{"compound": "oxygen vacancy with an added hydrogen atom near the interface of monoclinic HfO2(001) deposited on amorphous SiO2", "system": "0.6 Å into the amorphous SiO2 from interface 1", "method": "DFT-r2SCAN", "remark": "one site in one model; the passivant doesn't stay bonded at the defect; a nearby site is lower; a lower state of another sort isn't counted; includes a wider rearrangement of the stack; the same calculation in HSE06 missed its lab check", "trap level E_t(+3/+1) above E_V of monoclinic HfO2 [eV]": 2.18}